Simulation summary

Q: What does RPBE at r2SCAN's lattice give for Si substituting for In paired with a P vacancy in indium phosphide (charge state +1, Cs symmetry)?
A: The average Si–P bond length (3 bonds of the defect Si, 64-site supercell, single k-point) is 2.282 Å.